Calculated properties

formula  symmetry  method  result
Ca2SeCl2  R-3m  r²SCAN+rVV10  monolayer electron affinity χ 2.96 eV; single-layer thickness (outermost atoms, center to center) 6.20 angstrom; monolayer strain on release from the crystal 0.0 %; d_interlayer (bulk) 9.11 angstrom; min. interlayer contact length 3.77 angstrom
Pb3Bi2Po2S4  R-3m  r²SCAN+rVV10  monolayer electron affinity χ 4.09 eV; single-layer thickness (outermost atoms, center to center) 17.37 angstrom; monolayer strain on release from the crystal -0.2 %; d_interlayer (bulk) 20.47 angstrom; min. interlayer contact length 3.98 angstrom
Zn3In2Cl8  C2/m  r²SCAN+rVV10  monolayer electron affinity χ 1.92 eV; single-layer thickness (outermost atoms, center to center) 6.51 angstrom; d_interlayer (bulk) 6.89 angstrom; min. interlayer contact length 3.38 angstrom
germanium antimonide  P-3m1  r²SCAN+rVV10  monolayer electron affinity χ 4.31 eV; single-layer thickness (outermost atoms, center to center) 4.89 angstrom; monolayer strain on release from the crystal -2.5 %; d_interlayer (bulk) 7.38 angstrom; min. interlayer contact length 3.52 angstrom
TlF  Pbcm  r²SCAN+rVV10  monolayer electron affinity χ 2.13 eV; single-layer thickness (outermost atoms, center to center) 3.20 angstrom; d_interlayer (bulk) 6.05 angstrom; min. interlayer contact length 3.66 angstrom
NaMn3Cl8  C2/m  r²SCAN+U+rVV10  monolayer electron affinity χ 6.96 eV; net magnetic moment of the monolayer 14 μB per formula unit; single-layer thickness (outermost atoms, center to center) 2.89 angstrom; monolayer strain on release from the crystal 0.0 %; d_interlayer (bulk) 5.76 angstrom; min. interlayer contact length 3.63 angstrom
SrSnO2  Pmmn  r²SCAN+rVV10  monolayer electron affinity χ 4.10 eV; single-layer thickness (outermost atoms, center to center) 5.36 angstrom; d_interlayer (bulk) 7.27 angstrom; min. interlayer contact length 3.79 angstrom
Pb2Sb2Te5  P-3m1  r²SCAN+rVV10  monolayer electron affinity χ 4.26 eV; single-layer thickness (outermost atoms, center to center) 14.98 angstrom; monolayer strain on release from the crystal -0.4 %; d_interlayer (bulk) 17.82 angstrom; min. interlayer contact length 3.84 angstrom